First-principles data

[LDA + Landauer transport] Σ13 (431)[-111] symmetric tilt grain boundary in CsCl-type RuAl (remark: the same calculation in r2SCAN missed its lab check on pure metals' clean boundaries; its magnetic state is unsure): specific resistance of one spin channel alone (spin up) = 2.10 fΩ m², specific resistance of one spin channel alone (spin down) = 2.10 fΩ m²
[LDA + Landauer transport] Mn substituting for Al at the Σ3 (111)[1-10] symmetric tilt grain boundary in CsCl-type NiAl, 7.04 solute atoms per nm² (remark: the same calculation in r2SCAN missed its lab check on pure metals' clean boundaries; what a magnetic solute adds depends strongly on the functional; may not be converged): specific resistance of one spin channel alone (spin up) = 1.40 fΩ m², specific resistance of one spin channel alone (spin down) = 6.14 fΩ m²